DFT results

compound; symmetry; method; remark; result
ordered PbSe0.2Te0.8; C2/m, no. 12; PBEsol; doubtful; "mean electronic relative permittivity 28.98; long-wavelength refractive index (mean over directions) 5.383"
ScRbF2BrCl; I4/mmm, no. 139; PBEsol; -; "mean electronic relative permittivity 2.893; long-wavelength refractive index (mean over directions) 1.701; birefringence (extraordinary less ordinary index) 0.176"
AgKCsSb; Ama2, no. 40; PBEsol; -; "mean electronic relative permittivity 7.327; long-wavelength refractive index (mean over directions) 2.707"
VCu2LiSeS3; Cm, no. 8; LDA; doubtful; "mean electronic relative permittivity 6.318; long-wavelength refractive index (mean over directions) 2.514"
Ta2CaSr3O9; P-3m1, no. 164; r2SCAN; -; "mean electronic relative permittivity 3.959; long-wavelength refractive index (mean over directions) 1.990; birefringence (extraordinary less ordinary index) -0.043"
NbCd2YO6; R3, no. 146; GAM; -; "mean electronic relative permittivity 4.998; long-wavelength refractive index (mean over directions) 2.236; birefringence (extraordinary less ordinary index) -0.080"
ZnCdMgSe3; Imm2, no. 44; r2SCAN+D4; -; "mean electronic relative permittivity 5.593; long-wavelength refractive index (mean over directions) 2.365"
GaSc3Ca2Te8; Pm, no. 6; PBEsol; doubtful; "mean electronic relative permittivity 11.09; long-wavelength refractive index (mean over directions) 3.330"